Simulation summary

r2SCAN predicts that Fe in dilute solid solution in gamma-In₄Cu₉ (remark: it replaces Cu) has a dissolution enthalpy under solute-saturated conditions of 0.75 eV, a misfit volume ΔV of 2.0 Å³ per solute atom and a solute magnetic moment of 3.0 Bohr magnetons.

r2SCAN gives Sr in dilute solid solution in Fe3C-type Pd₃Si (remark: it replaces Pd) a dissolution enthalpy under solute-saturated conditions of 2.06 eV and a misfit volume ΔV of 16.9 Å³ per solute atom.